Formula	Symmetry	Method	Remark	Formation energy [eV/atom]
ordered Mg0.2Zn0.8Se	I-4m2	PET-MAD-S 1.6 (machine-learned potential)	-	-1.0
Al2SiSe	I-42d	AM05	doubtful: it includes the strain energy of another functional's geometry	-0.2